According to r2SCAN+SOC, a neutral Ga-on-Zn antisite in TiZnGa in P-6m2 (36-atom cell) has a density of states within about 0.4 eV of the Fermi level of 0.430 states/eV per atom.
According to PET-OMAD-S (machine-learned potential), Ga2In2AgLi2NaS8 in C2 has a bulk modulus of 45 GPa.
According to MACE-MPA-0 (machine-learned potential), lithium at the boron position (Li_B) in wurtzite BP (1 in 24) has a substitution energy of 1.78 eV.
According to r2SCAN+SOC, the (100) surface of LaIrRhSnP in P4/nmm (6.2 Å film) has a density of states within about 0.2 eV of the Fermi level of 0.581 states/eV per atom.
At the DFT (r2SCAN) level, Ni4Sc5Mg(110) surface in P4/mmm (8.9 Å film) shows a mean distance to the nearest neighbour of 2.613 Å, a distance between the film's outermost nuclei of 6.857 Å and a shortest distance between two atoms of 2.473 Å.
According to DFT (r2SCAN), silicon at the phosphorus position (Si_P) in FePS in P2_1/c (25% Si) has a net spin moment of the cell of 1 μB and a largest spin moment on one atom of 1.178 μB.
At the DFT (r2SCAN) level, neutral oxygen in an interstitial position (O_i) in YBaSe2F in P4/mmm (30-atom cell) shows a largest shift of a host atom of 0.708 Å.
At the r2SCAN-L level, neutral antisite phosphorus on the antimony sublattice (P_Sb) (next to 2 Al and 2 In) in ordered In0.75Al0.25P0.5Sb0.5 in Amm2 (32-atom cell) shows a calculated widest gap near the Fermi level of 0.255 eV and a calculated gap between filled and empty levels of 0.255 eV.
According to DFT (r2SCAN), PdYMg(10-10) surface in P-62m (19.2 Å film) has a mean distance to the nearest neighbour of 2.826 Å, a distance between the film's outermost nuclei of 17.81 Å and a shortest distance between two atoms of 2.704 Å.
At the OFR2 level, SnIn2Ag8 in P-1 shows a density of states within about 0.4 eV of the Fermi level of 0.282 states/eV per atom.
At the DD-r2SCANH level, a neutral chlorine self-interstitial (Cl_i) in BiMnCsCl6 in P312 (27-atom cell) (remark: doubtful) shows a calculated widest gap near the Fermi level of 3.224 eV.
According to GAM, Cd2Ho in P6/mmm has a magnetic moment of 1.16 μB per atom.
According to DFT (LDA), PdIrNb2(110) surface in P4/mmm (6.0 Å film) (remark: doubtful: it includes the strain energy of another functional's geometry) has a surface energy of 2.89 J/m².
According to DFT (PBEsol), CoFe2Mn2(11-20) surface in R3m (4.8 Å film) (remark: doubtful) has a mean distance to the nearest neighbour of 2.321 Å, a distance between the film's outermost nuclei of 3.851 Å and a shortest distance between two atoms of 2.281 Å.
At the PET-OMAD-S (machine-learned potential) level, MoHf2Si2(100) surface in P4/mbm (6.6 Å film) shows a surface energy of 2.57 J/m².
At the r2SCAN-L level, neutral lithium in an interstitial position (Li_i) in Na2Te3Mo3O16 in C2 (24-atom cell, from the pure elements) (remark: doubtful: it includes the strain energy of another functional's geometry) shows a formation energy of -1.57 eV.
At the DFT (PBEsol) level, a neutral Ga-on-La antisite in La2GaSb4 in P-4m2 (28-atom cell, from the pure elements) shows a formation energy of 3.35 eV.
According to HSE06+D3(BJ), a sheet of Lu2PbCl2 in R-3m (1 layer) has an electron affinity of 3.12 eV.
At the DFT (r2SCAN) level, NbTa3Hf3C7 in I4mm shows a lattice constant a of 3.210 Å and a lattice constant c of 31.70 Å.
At the N12 level, Hg2SnCdSe4 in Pmn2_1 (remark: doubtful) shows a mean electronic relative permittivity of 9.530 and a long-wavelength refractive index (mean over directions) of 3.087.
According to DFT (r2SCAN), Cu2UP2(11-20) surface in P-3m1 (3.8 Å film) has a surface energy of 1.14 J/m².
According to DFT (LDA), Cu substituting for Co in TiNbMoCo in F-43m (1 in 8) has a density of states within about 0.4 eV of the Fermi level of 0.748 states/eV per atom and a largest spin moment on one atom of 0.001 μB.
According to DFT (PBEsol), SnGe6 in P-1 has a lattice constant a of 4.103 Å, a lattice constant b of 9.171 Å and a lattice constant c of 10.05 Å.
At the hybrid DFT (HSE06) level, phosphorus at the sulfur position (P_S) (site 1 of 3) in a sheet of ordered InGaS1.5Te1.5 (1 in 6) shows a calculated widest gap near the Fermi level of 0.549 eV and a calculated gap between filled and empty levels of 0.000 eV.